Calculated properties

With LAK with a full core hole on r2SCAN geometries, we obtain for the mean spectrum of 64 random O atoms in Ga-Zn-O in the amorphous phase (Ga:Zn at. ratio 5:1) (defect-free, 1 eV broadening, energy scale calibrated to ZnO's measured peak) (remark: such values missed their lab check; a learned potential made the glass) an E_onset (O K-edge, σ = 0.25 Mb) of 532.64 eV, a center of gravity of the O K-edge absorption from 528 to 548 eV of 538.81 eV and a photon energy at the only peak of the oxygen K-edge X-ray absorption spectrum of 534.8 eV.
With LAK with a full core hole on r2SCAN geometries, we obtain for an O atom (of a hydroxyl; neighbours Ga at 1.89 Å (which has 4 O), Ga at 2.15 Å (5 O); H at 0.999 Å; 1.0 Å from the defect) at interstitial H (charge +1; as a hydroxyl; nearest metals Ga at 2.4 Å, Zn at 2.6 Å, Zn at 2.6 Å, Ga at 2.6 Å and Zn at 2.7 Å) in Ga-Zn-O in the amorphous phase (Ga:Zn at. ratio 1:1) (1 eV broadening, energy scale calibrated to ZnO's measured peak) (remark: such values missed their lab check; a learned potential made the glass) an E_onset (O K-edge, σ = 0.25 Mb) of 533.25 eV, a center of gravity of the O K-edge absorption from 528 to 548 eV of 539.60 eV, a X-ray absorption peak energy Ep (O K edge, 1st of 3 peaks) of 536.2 eV, a hν at the 2nd of 3 O K-edge absorption maxima of 540.1 eV and an O K-edge photoabsorption peak location (no. 3 of 3) of 546.4 eV.
Calculations on an O atom (neighbours Ga at 1.84 Å (which has 4 O), Zn at 1.89 Å (4 O), Zn at 1.95 Å (4 O)) in a-InGaZnO4 at a low density of 5.53 g/cm³ (defect-free, quenched sample 8, 1 eV broadening, energy scale calibrated to ZnO's measured peak) with r2SCAN with half a core hole (remark: such values missed their lab check; a learned potential made the glass) yield an E_onset (O K-edge, σ = 0.25 Mb) of 532.23 eV, a center of gravity of the O K-edge absorption from 528 to 548 eV of 538.84 eV and a photon energy at the only peak of the oxygen K-edge X-ray absorption spectrum of 535.7 eV.
Calculations on an O atom (neighbours In at 2.11 Å (which has 5 O), In at 2.14 Å (5 O), In at 2.16 Å (6 O), Zn at 2.39 Å (5 O)) in amorphous In-Zn oxide (In:Zn = 2:1) (defect-free, quenched sample 7, 1 eV broadening, energy scale calibrated to ZnO's measured peak) with LAK with a full core hole on r2SCAN geometries (remark: such values missed their lab check; a learned potential made the glass) yield an E_onset (O K-edge, σ = 0.25 Mb) of 531.33 eV, a center of gravity of the O K-edge absorption from 528 to 548 eV of 538.28 eV, a X-ray absorption peak energy Ep (O K edge, 1st of 3 peaks) of 533.1 eV, a hν at the 2nd of 3 O K-edge absorption maxima of 537.2 eV and an O K-edge photoabsorption peak location (no. 3 of 3) of 539.9 eV.
With LAK with a full core hole on r2SCAN geometries, we obtain for an O atom (neighbours Ga at 1.84 Å (which has 4 O), In at 2.17 Å (6 O), In at 2.19 Å (6 O)) in amorphous 3:1:1 indium-gallium-zinc oxide (defect-free, quenched sample 8, 1 eV broadening, energy scale calibrated to ZnO's measured peak) (remark: such values missed their lab check; a learned potential made the glass) an E_onset (O K-edge, σ = 0.25 Mb) of 532.18 eV, a center of gravity of the O K-edge absorption from 528 to 548 eV of 537.96 eV, a X-ray absorption peak energy Ep (O K edge, 1st of 2 peaks) of 534.1 eV and a hν at the 2nd of 2 O K-edge absorption maxima of 536.9 eV.
Calculations on an O atom (neighbours Zn at 1.91 Å (which has 4 O), Zn at 1.92 Å (4 O), In at 2.09 Å (6 O)) in amorphous In-Zn oxide (In:Zn = 1:3) (defect-free, quenched sample 6, 1 eV broadening, energy scale calibrated to ZnO's measured peak) with r2SCAN with half a core hole (remark: such values missed their lab check; a learned potential made the glass) yield an E_onset (O K-edge, σ = 0.25 Mb) of 531.56 eV, a center of gravity of the O K-edge absorption from 528 to 548 eV of 538.38 eV, a X-ray absorption peak energy Ep (O K edge, 1st of 2 peaks) of 534.0 eV and a hν at the 2nd of 2 O K-edge absorption maxima of 536.3 eV.
Calculations on an O atom (neighbours Ga at 1.87 Å (which has 4 O), Zn at 1.95 Å (4 O), In at 2.07 Å (4 O); 3.2 Å from the defect) at an O vacancy (charge +2; the missing O was bonded to 1 In and 2 Ga; nearest metals In at 1.9 Å, Ga at 2.2 Å, Ga at 2.7 Å, Ga at 3.4 Å and Ga at 3.5 Å) in amorphous 3:2:1 indium-gallium-zinc oxide (1 eV broadening, energy scale calibrated to ZnO's measured peak) with LAK with a full core hole on r2SCAN geometries (remark: such values missed their lab check; a learned potential made the glass; includes a lasting rearrangement of the glass) yield an E_onset (O K-edge, σ = 0.25 Mb) of 532.27 eV, a center of gravity of the O K-edge absorption from 528 to 548 eV of 538.37 eV, a X-ray absorption peak energy Ep (O K edge, 1st of 2 peaks) of 534.0 eV and a hν at the 2nd of 2 O K-edge absorption maxima of 544.7 eV.
Calculations on an O atom (neighbours In at 2.08 Å (which has 4 O), In at 2.11 Å (5 O), In at 2.17 Å (6 O)) in amorphous-phase In2O3 (defect-free, quenched sample 7, 1 eV broadening, energy scale calibrated to ZnO's measured peak) with r2SCAN with half a core hole (remark: such values missed their lab check; a learned potential made the glass) yield an E_onset (O K-edge, σ = 0.25 Mb) of 530.88 eV, a center of gravity of the O K-edge absorption from 528 to 548 eV of 537.92 eV, a X-ray absorption peak energy Ep (O K edge, 1st of 2 peaks) of 533.2 eV and a hν at the 2nd of 2 O K-edge absorption maxima of 537.7 eV.
Calculations on an O atom (neighbours In at 2.05 Å (which has 5 O), In at 2.08 Å (5 O), Zn at 2.22 Å (5 O)) in amorphous 1:3:2 indium-gallium-zinc oxide (defect-free, quenched sample 7, 1 eV broadening, energy scale calibrated to ZnO's measured peak) with r2SCAN with a full core hole (remark: such values missed their lab check; a learned potential made the glass) yield an E_onset (O K-edge, σ = 0.25 Mb) of 530.41 eV, a center of gravity of the O K-edge absorption from 528 to 548 eV of 537.94 eV, a X-ray absorption peak energy Ep (O K edge, 1st of 3 peaks) of 531.8 eV, a hν at the 2nd of 3 O K-edge absorption maxima of 537.0 eV and an O K-edge photoabsorption peak location (no. 3 of 3) of 542.0 eV.
With r2SCAN with a full core hole, we obtain for an O atom (neighbours Zn at 1.94 Å (which has 4 O), In at 2.06 Å (5 O), In at 2.10 Å (6 O)) in In-Zn-O in the amorphous phase (In:Zn at. ratio 1:2) (defect-free, quenched sample 2, 1 eV broadening, energy scale calibrated to ZnO's measured peak) (remark: such values missed their lab check; a learned potential made the glass) an E_onset (O K-edge, σ = 0.25 Mb) of 531.54 eV, a center of gravity of the O K-edge absorption from 528 to 548 eV of 538.24 eV, a X-ray absorption peak energy Ep (O K edge, 1st of 2 peaks) of 533.1 eV and a hν at the 2nd of 2 O K-edge absorption maxima of 537.1 eV.
Calculations on an O atom (neighbours Ga at 1.89 Å (which has 5 O), Zn at 2.07 Å (3 O), Zn at 2.07 Å (4 O), Zn at 2.12 Å (5 O), Zn at 2.32 Å (4 O); 3.16 Å from the defect) at an O vacancy (charge 0; the missing O was bonded to 1 Ga and 3 Zn; nearest metals Zn at 1.2 Å, Ga at 1.9 Å, Zn at 2.3 Å, Zn at 2.6 Å and Zn at 3.6 Å) in amorphous 2:1:2 indium-gallium-zinc oxide (1 eV broadening, energy scale calibrated to ZnO's measured peak) with LAK with a full core hole on r2SCAN geometries (remark: such values missed their lab check; a learned potential made the glass) yield an E_onset (O K-edge, σ = 0.25 Mb) of 532.45 eV, a center of gravity of the O K-edge absorption from 528 to 548 eV of 538.75 eV, a X-ray absorption peak energy Ep (O K edge, 1st of 2 peaks) of 534.5 eV and a hν at the 2nd of 2 O K-edge absorption maxima of 540.9 eV.
With r2SCAN with half a core hole, we obtain for a hydroxyl's O at interstitial H (charge +1) in amorphous 5:1:3 indium-gallium-zinc oxide (remark: such values missed their lab check; a learned potential made the glass; some sites aren't minima in HSE06; some sites include a lasting rearrangement of the glass) an O K-edge onset (σ = 0.25 Mb, 1 eV broadening, calibrated to expt. ZnO peak, avg. of 25 sites) of 533.29 eV, a minimum O K-edge absorption onset over 25 sites (cross-section threshold 0.25 Mb, 1 eV broadening, calibrated to the measured ZnO peak) of 532.26 eV, an O K-edge XANES onset energy (maximum across 25 sites, 0.25 Mb cross-section criterion, 1 eV broadening, energy scale aligned with the measured ZnO peak) of 534.35 eV, a variability (1 SD) of the O K-edge absorption threshold across 25 sites of 0.51 eV, a photon energy at which the O K-edge cross-section first reaches 0.25 Mb, averaged over the 8 sites bonded to 2 In and 1 Zn (1 eV broadening, calibrated to the measured ZnO peak) of 533.19 eV and a mean O K-edge absorption onset over the 7 sites bonded to 3 In (cross-section threshold 0.25 Mb, 1 eV broadening, calibrated to the measured ZnO peak) of 532.91 eV.
Calculations on an O atom (neighbours Ga at 1.86 Å (which has 4 O), Ga at 1.87 Å (5 O), Ga at 2.09 Å (5 O)) in In-Ga-O in the amorphous phase (In:Ga at. ratio 1:5) (defect-free, quenched sample 3, 1 eV broadening, energy scale calibrated to ZnO's measured peak) with r2SCAN with half a core hole (remark: such values missed their lab check; a learned potential made the glass) yield an E_onset (O K-edge, σ = 0.25 Mb) of 532.84 eV, a center of gravity of the O K-edge absorption from 528 to 548 eV of 539.22 eV, a X-ray absorption peak energy Ep (O K edge, 1st of 2 peaks) of 534.8 eV and a hν at the 2nd of 2 O K-edge absorption maxima of 539.8 eV.
With r2SCAN with half a core hole, we obtain for an O atom (neighbours Zn at 1.98 Å (which has 4 O), In at 2.03 Å (6 O), In at 2.06 Å (5 O)) in amorphous 5:1:6 indium-gallium-zinc oxide (defect-free, quenched sample 5, 1 eV broadening, energy scale calibrated to ZnO's measured peak) (remark: such values missed their lab check; a learned potential made the glass) an E_onset (O K-edge, σ = 0.25 Mb) of 530.55 eV, a center of gravity of the O K-edge absorption from 528 to 548 eV of 538.73 eV, a X-ray absorption peak energy Ep (O K edge, 1st of 4 peaks) of 533.2 eV, a hν at the 2nd of 4 O K-edge absorption maxima of 536.8 eV, an O K-edge photoabsorption peak location (no. 3 of 4) of 538.6 eV and a position of the 4th of 4 absorption peaks at the O K edge of 547.2 eV.
With r2SCAN with half a core hole, we obtain for an O atom (of a hydroxyl; neighbours Ga at 1.98 Å (which has 5 O), In at 2.32 Å (5 O), In at 2.34 Å (5 O); H at 0.986 Å; 0.99 Å from the defect) at interstitial H (charge +1; as a hydroxyl; nearest metals Ga at 2.4 Å, In at 2.7 Å, In at 2.8 Å, Ga at 2.9 Å and Zn at 3.0 Å) in amorphous 2:1:1 indium-gallium-zinc oxide (1 eV broadening, energy scale calibrated to ZnO's measured peak) (remark: such values missed their lab check; a learned potential made the glass) an E_onset (O K-edge, σ = 0.25 Mb) of 533.46 eV, a center of gravity of the O K-edge absorption from 528 to 548 eV of 540.23 eV, a X-ray absorption peak energy Ep (O K edge, 1st of 4 peaks) of 534.6 eV, a hν at the 2nd of 4 O K-edge absorption maxima of 537.6 eV, an O K-edge photoabsorption peak location (no. 3 of 4) of 540.4 eV and a position of the 4th of 4 absorption peaks at the O K edge of 546.2 eV.
With r2SCAN with a full core hole, we obtain for an O atom (neighbours Ga at 1.85 Å (which has 4 O), Ga at 1.88 Å (5 O), In at 2.30 Å (6 O), In at 2.44 Å (6 O)) in In-Ga-O in the amorphous phase (In:Ga at. ratio 3:1) (defect-free, quenched sample 8, 1 eV broadening, energy scale calibrated to ZnO's measured peak) (remark: such values missed their lab check; a learned potential made the glass) an E_onset (O K-edge, σ = 0.25 Mb) of 532.66 eV, a center of gravity of the O K-edge absorption from 528 to 548 eV of 538.91 eV, a X-ray absorption peak energy Ep (O K edge, 1st of 4 peaks) of 534.3 eV, a hν at the 2nd of 4 O K-edge absorption maxima of 538.2 eV, an O K-edge photoabsorption peak location (no. 3 of 4) of 540.4 eV and a position of the 4th of 4 absorption peaks at the O K edge of 545.7 eV.